1. Si(100)-(2×1), with one H on each dimer atom, reaction Si-H* + BCl3 → Si-Cl* + BHCl2, 1.18 nm² cell, gas at 10 Pa: transition-state theory on optB88-vdW//r2SCAN+rVV10 (remark: r2SCAN+rVV10 missed its lab check on sticking probabilities) log10 of the net rate per site in s⁻¹, ignoring competing reactions (150 °C) -3.3, log10 of the net rate per site in s⁻¹, ignoring competing reactions (250 °C) -2.6, log10 of the net rate per site in s⁻¹, ignoring competing reactions (350 °C) -2.1, log10 of the net rate per site in s⁻¹, ignoring competing reactions (450 °C) -1.7
2. clean (111) facet of Pt, reaction Hf(MeCp)2Me2 → C14H19Hf* + H* (by C-H scission; Hf(MeCp)2Me2 = dimethylbis(methylcyclopentadienyl)hafnium), 1.07 nm² cell, gas at 10 Pa: transition-state theory on optB88-vdW//r2SCAN+rVV10 (remark: r2SCAN+rVV10 missed its lab check on sticking probabilities; a lower path may exist; a lower, reacted state exists; assumes that the H is carried off; its electronic state is in doubt; with estimated vibrations) log10 of the net rate per site in s⁻¹, ignoring competing reactions (150 °C) 4.1, log10 of the net rate per site in s⁻¹, ignoring competing reactions (250 °C) 4.1, log10 of the net rate per site in s⁻¹, ignoring competing reactions (350 °C) 4.0, log10 of the net rate per site in s⁻¹, ignoring competing reactions (450 °C) 4.0